According to PBEsol ΔSCF on r²SCAN+rVV10 geometries, an Al atom (bonded to 2 C and Cl, and to F of the surface) of intact adsorbed AlMe2Cl on Si(100)-(2×1) with two F atoms per dimer, one at each end (coverage 0.85 per nm²) (remark: not checked against measurements; at best metastable, as a reacted form is lower) has a core-level Al 2p3/2 binding-energy shift (relative to Al bonded to 2 C and Cl in gaseous AlMe2Cl) of -0.99 eV.
According to binary-encounter-Bethe (BEB) theory on G0W0 levels//ωB97X-D3(BJ), gaseous SnH(OH)2 (name: hydridodihydroxotin) (remark: not checked against measurements) has a total electron-impact ionization cross section at 10 eV of 0.113 Å², a total electron-impact ionization cross section at 12 eV of 0.370 Å², a total electron-impact ionization cross section at 15 eV of 1.38 Å², a total electron-impact ionization cross section at 20 eV of 3.24 Å², a total electron-impact ionization cross section at 30 eV of 5.79 Å² and a total electron-impact ionization cross section at 50 eV of 7.92 Å².
At the HSE06 ΔSCF on r²SCAN geometries level, a pair made of substitutional lanthanum on the hafnium site and substitutional tantalum on the hafnium site (LaHf–TaHf) in monoclinic hafnium dioxide (charge 0, atom: O with 1 Ta at 1.93 Å, 1 Hf at 2.11 Å and 1 La at 2.44 Å, 1.9 Å from the defect) (remark: such values missed their lab check) shows a core-level O 1s binding-energy shift (relative to the same site in the perfect crystal) of 0.08 eV and a core-level O 1s binding-energy shift (relative to the mean over O's sites in the perfect crystal) of -0.18 eV.
At the optB86b-vdW on r²SCAN geometries level, rhenium interstitial migration in niobium(IV) carbide (Fm3̄m) (remark: not checked against measurements) shows a migration barrier (in all three dimensions) of 0.75 eV and a solution energy at the highest saddle (against bulk Re) of 10.02 eV.